harmonic transition-state theory on optB88-vdW//rev-vdW-DF2 predicts that the reaction CH3C* → CH2C* + H* on Si-terminated tetragonal WSi2(112) (remark: the same calculation in rev-vdW-DF2 missed its lab check on barriers; the surface itself rearranges) has a log10 k_b (s⁻¹ per site, unit coverages) at 300 °C of 4.1.
harmonic transition-state theory on rev-vdW-DF2 predicts that the reaction H2O2* → OOH* + H* on Ir(111) (remark: this method missed its lab check on barriers; further bonds break past the saddle) has a log10 of the forward rate constant in s⁻¹ at 200 °C of 8.3, a log10 of the forward rate constant in s⁻¹ at 300 °C of 9.1, a log10 of the forward rate constant in s⁻¹ at 400 °C of 9.6, a log10 k_b (s⁻¹ per site, unit coverages) at 300 °C of 7.6 and a log10 of the fraction of gas-phase collisions with the surface that lead to reaction at 300 °C of -1.1.